Within r²SCAN+rVV10, (001)-oriented polar orthorhombic Hf0.5Zr0.5O2 (space group Pca2_1) between short-circuited nitrogen-terminated TiN(111) electrodes (8 cation planes thick, ordered alloy, rock-salt TiN strained to fit the film, abrupt single-domain model, polarization counted from cubic fluorite, with 1/2 H added for each outermost cation at its top interface, polarized toward the top interface, at the interface that the polarization points toward) (remark: not checked against measurements; an electrode reconstructed; the film reconstructed here) is found to have a number of contacts per unit area between film Zr and electrode N atoms of 5.0 per nm², a shortest Zr(film)–N(electrode) distance of 2.23 Å, an average contact length d_avg from zirconium in the film to nitrogen in the electrode of 2.41 Å, a number of contacts per unit area between film Zr and electrode Ti atoms of 11.4 per nm², a shortest Zr(film)–Ti(electrode) distance of 3.36 Å and an average contact length d_avg from zirconium in the film to titanium in the electrode of 3.61 Å.